First-principles data

| Formula | Space group | Case | Method | Remark | Surface energy [J/m2] |
|---|---|---|---|---|---|
| trigonal Tl2HfO3(0001) surface | P-3 | - | r²SCAN+rVV10 | - | 0.20 |
| monoclinic AuVO4(010) surface | C2/c | - | r²SCAN | - | 0.30 |
| orthorhombic Tc3Co(212) surface | Pmm2 | - | r²SCAN | - | 2.95 |
| trigonal Zr3Ta8C7(10-16) surface | P-3m1 | - | PBEsol | - | 2.44 |
| cubic Fe2ZrSi(331) surface | Fm-3m | spin-paired calculation | r²SCAN | - | 2.66 |
| triclinic Ca4V2O9(001) surface | P-1 | - | r²SCAN+U | - | 0.56 |
| cubic TaNi6Be(110) surface | Fm-3m | - | r²SCAN | - | 2.60 |
| W2Be3Si | Cmcm | (001) surface | r²SCAN | - | 2.48 |
| orthorhombic SiSF2(001) surface | Amm2 | - | r²SCAN+rVV10 | - | 0.17 |
| monoclinic Zn3SnPN5(100) surface | P2_1 | - | r²SCAN+rVV10 | - | 1.84 |
| tetragonal Sr3Cl2F4(102) surface | P4/nmm | - | r²SCAN+rVV10 | - | 0.64 |
| CoPt2Zn | P4/mmm | (112) surface | r²SCAN | - | 1.82 |
| tetragonal Hf2ReIr(311) surface | P4/mmm | - | r²SCAN | - | 2.86 |
| rhombohedral Y3As5O12(01-12) surface | R3 | - | r²SCAN | - | 0.78 |
| orthorhombic CsTaTeO6(011) surface | Imma | - | r²SCAN | may be polar | 1.49 |
| CrW2N3 | Cmcm | (011) surface | r²SCAN | - | 2.12 |
| Sr2InTaO6 | P21/c | (10-1) surface | r²SCAN | - | 1.35 |
| monoclinic Mg15NiSi16As32(100) surface | P2 | - | r²SCAN | - | 0.98 |
| AcRhSi3 | Cmmm | (131) surface | r²SCAN | - | 0.96 |
| tetragonal CaNiGa(001) surface | P4/nmm | spin-paired calculation | r²SCAN | - | 0.45 |
| orthorhombic Ba3PtN(010) surface | Cmcm | - | r²SCAN | - | 0.29 |
| W3Ga2Si4 | I4/mmm | (001) surface | r²SCAN+rVV10 | - | 1.70 |
| hexagonal CsXe34I(11-23) surface | P-6m2 | - | r²SCAN+rVV10 | - | 0.09 |
| Ga2TeSe | R3m | (01-15) surface | r²SCAN+rVV10 | may be polar | 0.59 |
| monoclinic Nb35WN18(100) surface | Cm | - | r²SCAN | - | 3.11 |
| K6YZr4Se10 | R3m | (0001) surface | r²SCAN+rVV10 | - | 0.30 |
| RuIr2B2 | P63/mmc | (10-10) surface | r²SCAN | - | 2.29 |
| rhombohedral NbMnCo3Si(12-32) surface | R3m | - | r²SCAN | - | 2.57 |
| rhombohedral LiSrBiMoO6(10-14) surface | R3 | - | r²SCAN | - | 0.60 |
| cubic Mg3Cu2Al(311) surface | Fd-3m | - | r²SCAN | - | 1.23 |
| monoclinic Cu2IrO5(20-1) surface | C2/c | - | r²SCAN | - | 0.93 |
| tetragonal Mn3Co4Si(101) surface | I4/mmm | - | r²SCAN | - | 2.68 |